First-principles data

- ordered In0.5Ga0.5Cl3, two-dimensional crystal: PBEsol E_vac − E_CBM 3.97 eV
- IrCo2Al4 in Cmmm: HSE06 theoretical E_g 0.00 eV
- Y3CuSiSe7 in P6_3, neutral selenium interstitial, supercell of 24 atoms: r2SCAN maximum change in position of a host atom 0.739 Å
- CuP4 in P2_1/c, (010) surface plane, 4.8 Å thin film: r2SCAN+D3(BJ)-ATM specific surface energy 1.02 J m⁻²
- C11b Cr2Al in I4/mmm, Zr substituting for Cr, 1 in 18: vdW-DF-cx mean density of states in a window of roughly ±0.4 eV centred on E_F 0.798 states/eV per atom
- La4CuO7 in C2/m, lanthanum-site hafnium (8-fold site), 8.33% Hf substitution: r2SCAN unit-cell parameter a 13.00 Å, unit cell dimension b 4.084 Å, unit-cell edge length c 9.302 Å, volumetric strain based on volume per atom -0.449 %
- Cu4TiGeSe6 in Cm: SevenNet-0 (machine-learned potential) arithmetic mean of the Voigt and Reuss shear moduli 12.70 GPa, E_VRH 35.41 GPa, ω_max(Γ) of the simulation cell 328.2 cm^-1, Poisson's ratio (Voigt–Reuss–Hill average) 0.394, aggregate compressional wave velocity V_P 3.713 km/s, shear sound speed (polycrystalline) 1.552 km/s
- Co8Pt3 in C2/m: PET-OMat-S (machine-learned potential) Debye characteristic temperature from elastic data 374.9 K
- ordered Sn0.8Ge0.2Se in I4, (100) surface plane, 13.9 Å thin film: LDA theoretical E_g^dir 0.444 eV
- GaAl4As2Sb3 in P1, neutral O interstitial, 40-atom cell: r2SCAN+D4 theoretical largest eigenvalue gap in the neighborhood of the Fermi level 0.852 eV, theoretical energy of the lowest unoccupied state relative to the highest occupied state 0.000 eV
- Ti7Mn2 in C2/m: r2SCAN+rVV10 E_form -0.08 eV per atom
- BaCu2P2 in P4/nmm: EV93 mean density of states in a window of roughly ±0.2 eV centred on E_F 0.410 states/eV per atom
- MgMnF4 in C2/c, (001) surface plane, 7.3 Å thin film: vdW-DF2 highest spin magnetic moment among all atomic sites 4.527 Bohr magnetons
- CrCo5Al4 in P4/mmm: PET-OMat-S (machine-learned potential) c44 139.9 GPa, Poisson's ratio (Voigt–Reuss–Hill average) 0.258, aggregate compressional wave velocity V_P 7.039 km/s, shear sound speed (polycrystalline) 4.020 km/s, Debye characteristic temperature from elastic data 587.5 K
- TiPdNi4 in F-43m, palladium-site iron, substituted fraction x = 1/4: HSE12s (remark: doubtful: the cell isn't fully relaxed) mean density of states in a window of roughly ±0.4 eV centred on E_F 0.450 states/eV per atom, spin polarization near the Fermi level -29.24 %, total magnetization of the cell 11.13 Bohr magnetons, highest spin magnetic moment among all atomic sites 3.810 Bohr magnetons
- Mg4VO5 in I4/m: SevenNet-l3i5 (machine-learned potential) (remark: not the ground state) c44 91.53 GPa, Poisson's ratio (Voigt–Reuss–Hill average) 0.243, aggregate compressional wave velocity V_P 8.088 km/s, shear sound speed (polycrystalline) 4.711 km/s, Debye characteristic temperature from elastic data 724.3 K
- Hf8CN7 in P2/m, neutral nitrogen interstitial, supercell of 32 atoms: PBEsol mean density of states in a window of roughly ±0.4 eV centred on E_F 0.220 states/eV per atom
- Cu2CdSnS2Se2 in C2, Br substituting for Se, 1 in 8: AM05 (remark: doubtful: it includes the strain energy of another functional's geometry) substitutional energy 0.44 eV
- HgZn2S3 in Fdd2: r2SCAN V/N 21.5 Å³ per atom
- ordered Mg0.5Hg0.25Zn0.25Se0.75S0.25 in Cm: HSEsol V/N 24.6 Å³ per atom
- Hf2Zr2NbS10 in P3m1, neutral sulfur monovacancy (site 8 of 10), pure-element reservoirs, 45-atom supercell: r2SCAN+D3(BJ) defect formation enthalpy ΔH_f 3.98 eV
- Ba2MgAg3Sn4 in P-4m2, neutral nitrogen in an interstitial position, pure-element reservoirs, 30-atom supercell: SG4 (remark: doubtful: it includes the strain energy of another functional's geometry) defect formation enthalpy ΔH_f 0.88 eV
- Fe7Rh in R-3m: MGGAC mean density of states in a window of roughly ±0.4 eV centred on E_F 0.660 states/eV per atom, spin polarization near the Fermi level -60.09 %, highest spin magnetic moment among all atomic sites 2.873 Bohr magnetons
- Sr4Pd3Au5Sn2Ge6 in Fmm2: HSE06 (remark: doubtful: it includes the strain energy of another functional's geometry) mixing energy relative to Sr2Pd4SnGe3 and Sr2Au4SnGe3 in the P-4m2 structure 4.737 meV atom⁻¹